First-principles data

crystal; symmetry; functional; ΔE_mix vs. I4/mmm Pd4Au3Al and I4/mmm Ni4Au3Al [meV/atom]
NiPd3Au3Al; C2/c; PBEsol; 21.35